{"formula": "bilayer of MoSiGeN4 (N-Si-N-Mo-N-Ge-N from the bottom) in AbBcBbA CbBaBbC stacking", "case": "sites labeled bottom to top, uppercase for anions and lowercase for cations", "xc": "DFT-LDA", "remark": "not checked against measurements", "calculated band gap [eV]": 0.85}